## monoclinic HfO2 (P21/c), F on O's site next to Si on Hf's site, charge 0, spin 1/2, on the O site with 3 Hf at a mean 2.08 Å, about C1 symmetry, nucleus: O with 3 Hf at 2.09 to 2.16 Å, 2.49 Å from the atom with the most spin
r2SCAN on HSE06 geometries results
remark: in a test radical the isotropic part was over 25% off the all-electron value
isotropic part of the ¹⁷O hyperfine tensor: -35.1 MHz
anisotropic ¹⁷O hyperfine coupling constant b (A∥ = a + 2b): -4.56 MHz

## rhombohedral LaAlO3 (R-3c), aluminum-site vacancy, spin magnetic moments of 2 and 1 μB in charge states +1 and 0, respectively, metastable in charge state 0
DD-r2SCAN results
remark: the same atoms are lower as another defect; the carrier changes its orbital on the way; from an extrapolated curve; such barriers missed their lab check, and real ones can be far lower
electron capture barrier E_b (classical, CCD, initial charge state q = +1): 1.85 eV
classical h⁺ capture barrier (CCD curve crossing, q_initial = 0): 0.00 eV

## amorphous InGaO_x (In/Ga = 2/1), In atom (bonded to 5 O at 2.06 to 2.42 Å), sample 5, generated by quenching, no defect introduced
HSE06 on r2SCAN geometries results
remark: such values missed their lab check, which had only other elements; a learned potential made the glass
¹¹⁵In NMR quadrupolar coupling parameter C_Q: 273 MHz

## a-HfSiO4, reaction Si-O + H2S → Si-SH + H-O of one molecule with one Si-O bond, at the bond with the lowest TS energy found
PBE0-D3(BJ) on r2SCAN+rVV10 geometries results
remark: barely checked against measurements; a learned potential made the glass; probably about 0.2 eV too low, to judge by coupled cluster on molecules; the search is unsure in glasses with a metal; the molecule may have easier ways to react; the attacked bond doesn't fully break; a higher saddle may lie on the way; includes the molecule's move from another atom, where it may react more easily
E_a (from the molecule's lowest state next to the bond): 0.60 eV

## ZrSiO4 (I41/amd), fluorine–yttrium defect pair (F_{O}–Y_{Zr}), charge 0, atom: O with 1 Si at 1.61 Å, 1 Zr at 2.20 Å and 1 Y at 2.22 Å, 2.2 Å from the defect
HSE06 ΔSCF on r2SCAN geometries results
remark: such values missed their lab check
E_B(O 1s) − E_B(O 1s, perfect crystal): -0.35 eV

## hydroxylated hexagonal La2O3(0001) surface at a coverage of 10.0 OH nm⁻², C atom (in C2H3O2; bonded to 3 H and C) of reacted acetic acid (split into C2H3O2 (on La) and H (on O)), areal coverage of 0.83 per square nanometer
r2SCAN+rVV10 results
remark: one of several forms of this termination; the surface is metastable, as it has a lower form; other products may be lower
minimum C–H bond length: 1.09 Å
d_max(C–H): 1.10 Å
d_C-C: 1.51 Å
vertical distance above the highest heavy atom of the adsorbate-free surface: 2.5 Å

## SiO2 α-quartz (0001) with 9.7 geminal Si–OH per nm², following replacement of 9.7 OH per nm² with Cl, one impact of a neutral 25 eV Ar atom, incident along the surface normal, aim point 0.1 Å from the topmost Si, trajectory 1.31 Å from Cl (1.5 Å above the top) and 0.10 Å from a top Si, T = 0 K, depth measured down from the topmost host atom (negative above)
r2SCAN molecular dynamics results
remark: one trajectory, not a mean
projectile d_NN (t = 36.6 fs): 1.97 Å
projectile d_NN (t = 50.6 fs): 2.14 Å
projectile d_NN (t = 65.7 fs): 2.30 Å
projectile d_NN (t = 83.2 fs): 2.59 Å
projectile d_NN (t = 101.2 fs): 3.41 Å

## H2O* → OH* + H* on Ru(0001) precovered with 6.9 CH3/nm², slab area 1.02 × 10⁻¹⁴ cm² per cell
harmonic transition-state theory on rev-vdW-DF2 results
remark: this method missed its lab check on clean surfaces' barriers
log10 of the forward rate constant in s⁻¹ at 200 °C: 8.6
log10 of the forward rate constant in s⁻¹ at 300 °C: 9.3
log10 of the forward rate constant in s⁻¹ at 400 °C: 9.8
300 °C reverse rate constant per site at unit coverages, log10(k/s⁻¹): 7.4

## monoclinic ZrO2, titanium–oxygen defect pair (Ti_{Zr}–O_{i}), charge +1, spin 1/2, about C1 symmetry, nucleus: O with 2 Zr at 2.06 to 2.08 Å and 1 Ti at 2.10 Å, 3.2 Å from the atom with the most spin
r2SCAN on HSE06 geometries results
remark: in a test radical the isotropic part was over 25% off the all-electron value
isotropic part of the ¹⁷O hyperfine tensor: -5.33 MHz
anisotropic ¹⁷O hyperfine coupling constant b (A∥ = a + 2b): -3.37 MHz

## an extra La atom in amorphous MgSiO3, charge +3, Fermi level at mid-gap, mean over cells' lowest sites
HSE06 on r2SCAN geometries results
remark: not checked against measurements; a learned potential made the glass
solution energy relative to a free La atom: -9.18 eV

## AlH2(Me-amd) adsorbed on Al-terminated θ-CuAl2(001), Me-amd: N,N'-dimethylacetamidinate
detailed balance with unit sticking on r2SCAN+rVV10//rev-vdW-DF2 results
remark: the same calculation in rev-vdW-DF2 missed its lab check on binding energies
log10 of the desorption rate constant in s⁻¹ at 300 °C: -1.3
log10 of the desorption rate constant in s⁻¹ at 400 °C: 2.0

## N2O adsorbed on GaN(0001), with NH2 on three in four of the top Ga atoms and NH3 on the rest, coverage 0.95 per nm², intact
ωB97M-V//r2SCAN+rVV10 results
remark: not checked against measurements; the slab has an unscreened polarization field
E_slab+ads − E_slab − E_ads,free: -0.22 eV

## Ge, sulfur–silicon defect pair (S_{Ge}–Si_{Ge}), at the measured lattice, charge +1, spin 1/2, about Cs symmetry, nucleus: Si with 1 S at 2.26 Å and 3 Ge at 2.39 to 2.43 Å, part of the defect, 4.2 Å from the atom with the most spin
DD-PBE0 on HSE06 geometries results
remark: the isotropic part lacks core polarization
A_iso(²⁹Si): 0.15 MHz
anisotropic ²⁹Si hyperfine constant b (A∥ = a + 2b): -1.98 MHz

## ZnO, lithium–silicon defect pair (Li_{Zn}–Si_{Zn}), defect charge +1, Cs point symmetry
HSE06 at r2SCAN's lattice results
remark: further local modes may be missing
average distance between the defect Si atom and 4 neighboring O atoms: 1.657 Å
average distance between the defect Li atom and 3 neighboring O atoms: 1.926 Å

## O(ads) on Mo3Si(110) (Si termination, C precoverage 11.1 nm⁻²), slab area 1.35 × 10⁻¹⁴ cm² per cell
rev-vdW-DF2 results
remark: the surface itself rearranges; the layer rearranges into a lower form than its reference; may include a further rebuilding of the surface
net Bader charge of the adsorbate: -1.38 e
adsorbate-induced work function change: 0.02 eV
maximum harmonic vibrational wavenumber of the adsorbate: 652 1/cm

## aqueous oxidation of the Si-P bond of SiH2(OH)-PH2 (a cluster model of phosphorus-doped silicon) by ClO⁻, reactants plus 3 explicit H2O, etchant conc. 1 M, multistep oxidative route
PBE0-D3(BJ)/SMD//B3LYP-D4 results
remark: this method missed its lab check
relative Gibbs energy of the pre-reactive complex (25 °C, separated reactants as zero): 11.3 kJ mol⁻¹
ΔG‡(TS1) vs. separated reactants (Si–O formation, 25 °C): 37.0 kJ mol⁻¹
ΔG_IM relative to the sum of the isolated reactants (adduct intermediate, T = 25 °C): 26.9 kJ mol⁻¹
Gibbs energy of the second transition state relative to the separated reactants, P–O forms, Si–P breaks and O–Cl breaks, 25 °C: 37.8 kJ mol⁻¹
free energy of the product complex with respect to the isolated reactants at 25 °C: -368.6 kJ mol⁻¹

## beta-Ga2O3 (C2/m), Li on Ga's site next to interstitial H, charge 0, spin 1/2, on the Ga site with 4 O at a mean 1.84 Å, about C1 symmetry, nucleus: Ga with 4 O at 1.83 to 1.86 Å, 3.28 Å from the atom with the most spin
HSE06 results
remark: the isotropic part lacks core polarization
principal value of A(⁶⁹Ga) closest to zero: -15.8 MHz
intermediate-magnitude principal value of the ⁶⁹Ga hyperfine tensor: -17.3 MHz
principal value of A(⁶⁹Ga) with the greatest magnitude: -17.5 MHz

## reaction NiCp(NO)(g) + 1/2 Si2H6(g) → NiSi(s) + 4/5 CpH(g) + CO(g) + 1/10 H2(g) + NH3(g)
ωB97M(2) with measured sublimation enthalpies and rev-vdW-DF2's formation energy of the solid results
remark: the same calculation in ωB97M-V missed its lab check
enthalpy change of the reaction at 298 K: -2.89 eV

## Zn4SeS3 (P-43m), zinc-site iridium, ordered alloy
HSE06 results
remark: spin-orbit coupling matters here, and is left out; less sure for a partly filled d or f shell; the host's gap may be too narrow
trap level E_t − E_v (+1/0): 0.91 eV
trap depth E_c − E_t (+1/0): 2.12 eV
trap level E_t − E_v (0/-1): 2.36 eV
trap depth E_c − E_t (0/-1): 0.67 eV

## AlN, aluminum-site phosphorus, uncharged
PBEsol (partly with r2SCAN force constants) + T-matrix results
remark: not checked against measurements
lowest resonance frequency of phonon scattering from scattering phase shifts, sharp and broad resonances alike: 4.1 THz

## Cl substituting for Rh at the Σ3 (112)[1-10] symmetric tilt grain boundary in CsCl-type RhAl, one solute atom per 0.87 nm²
RPBE results
remark: not checked against measurements
ΔE_seg for the lowest-energy segregation site, bulk RhAl substitutional reference (negative = attractive): -1.25 eV

## amorphous Ga-Zn oxide (Ga:Zn = 1:1), Ga atom (bonded to 4 O; 3.23 Å from the defect) at an O vacancy holding one H (charge +1; as H on metal; the missing O was bonded to 2 Ga and 1 Zn; nearest metals Ga at 1.6 Å, Ga at 2.0 Å, Zn at 2.5 Å, Zn at 3.1 Å and Zn at 3.3 Å)
LAK on r2SCAN geometries results
remark: such values missed their lab check; a learned potential made the glass
⁷¹Ga C_Q: 17.3 MHz

## aqueous [Hg(SO4)(OH)(H2O)2]⁻, seesaw, singlet, ligand bound by 1 sulfuryl O; ligand, in any protonation state: sulfate
ωB97M-V/SMD//B3LYP-D4 with 12 explicit outer waters results
total intrinsic atomic orbital (IAO) charge on the outer waters: -0.20 e

## clean Ir(111), ordered monolayer of the carboxylic acid C8H8O2 (R-COOH → RCOO* + ½ H2, R = benzyl)
BEEF-vdW on rev-vdW-DF2 geometries results
remark: this kind of calculation missed its lab check
surface coverage that minimizes the energy per molecule (out of 3.93, 4.49 and 5.24): 3.93 molecules/nm²